Computed values

At the PBEsol level, Al5CuFeLa (space group Imm2) shows an average volume per atom of 17.1 Å3/atom. According to r2SCAN, GaInAg2Pt4 (space group P4/mmm) ((001) in-plane biaxial strain of -2%) has an average volume per atom of 15.9 Å3/atom.